Y3ONS2 [C2/m] was studied in DFT-r2SCAN, where its energy of formation equals -2.69 eV/atom.
Ag₂MgGeO₄ [I4̄] was studied in DFT-r2SCAN, where its energy of formation equals -1.48 eV/atom.